Calculated properties

La₈P₃Se₅ [R3̄m], neutral Se-on-P antisite defect (Se_{P}), 32-atom cell by r²SCAN => mean outward NN displacement Δr around the defect 0.076 Å, greatest distance moved by any host atom 0.081 Å
Pd₂P [P31m], neutral missing Pd atom (v_{Pd}) (4-fold site), 27-atom cell by GGA-PBEsol => mean outward NN displacement Δr around the defect -0.082 Å, greatest distance moved by any host atom 0.371 Å
Mg₃ZrAu₂ [Pmc2₁], neutral missing Mg atom (v_{Mg}) (next to 5 Au and 8 Mg), 24-atom cell by GGA-PBEsol => mean outward NN displacement Δr around the defect -0.064 Å, greatest distance moved by any host atom 0.554 Å
La₂Ni₄AlP₃ [P4̄m2], neutral missing La atom (v_{La}), 30-atom cell by r²SCAN => mean outward NN displacement Δr around the defect -0.051 Å, greatest distance moved by any host atom 0.201 Å